DD-RSH-CAM run on InAl7N8 (indium aluminum nitride) (space group Cm), Br-for-N substitution (Br_N), an ordered alloy, on the 2a site with 4 Al neighbours at a mean 1.94 Å (remark: a lower state may be missing; a further charge may be stable) finished: highest stable defect charge state = 2 e, minimum stable charge q_min = 0.00 e